1. Ta2S5 [I4/mmm]: DFT (PBE) average volume per atom 34.4 Å^3/atom
2. Sn2Ba2Se3Te3 [Cm]: SCAN calculated VBM–CBM gap 0.00 eV